DFT results

compound, case, theory, remark, ¹⁷O NMR quadrupolar coupling parameter C_Q [MHz]
amorphous InGaZnO4 of low density (5.24 g/cm³), "O atom (bonded to 1 In, 1 Ga and 1 Zn; 3.32 Å from the defect) at an O vacancy holding one H (charge -1; as H on metal; the missing O was bonded to 2 Ga and 1 Zn; nearest metals Ga at 1.8 Å, Ga at 1.9 Å, Zn at 2.4 Å, Zn at 3.1 Å and Zn at 3.3 Å)", LAK on r²SCAN geometries, "such values missed their lab check; a learned potential made the glass; metals trap two of the electrons, and in HSE06 such forms are almost never as stable as charge +1", 5.03